Compound	Space group	Method	Remark	Energy of mixing from MgZn3O4 and SnZn3O4 in the P3m1 structure [meV/atom]
MgSn₂Zn₉O₁₂	P31m, no. 157	MACE-MPA-0 (machine-learned potential)	doubtful: the cell and its end members may not have kept one structure	30.91